Calculated properties

With PBEsol, we obtain for TiIrAgCu intermetallic (#216) a formation energy of -0.16 eV per atom.
With r²SCAN, we obtain for Hg1 S1 Se1 Zn1 (#8) a formation energy of -0.54 eV per atom.
With PBEsol, we obtain for Ni$_5$Al$_2$ intermetallic (#166) a formation energy of -0.40 eV per atom.
Calculations on W2CuCS2 (P3m1) with PBEsol yield a formation energy of -0.21 eV per atom.
With SevenNet-0 (machine-learned potential), we obtain for CoNi$_5$ intermetallic (#189) a formation energy of 0.03 eV per atom.
Calculations on MoRuIrO$_6$ (molybdenum ruthenium iridium oxide) (#156) with PBEsol yield a formation energy of -1.03 eV per atom.
With HSE06, we obtain for Hf$_3$TiRh$_4$P$_4$ (hafnium titanium rhodium phosphide) (#215) a formation energy of -1.23 eV per atom.
Calculations on CsKBe$_2$Br$_6$ (cesium potassium beryllium bromide) (#8) with PBEsol yield a formation energy of -1.48 eV per atom.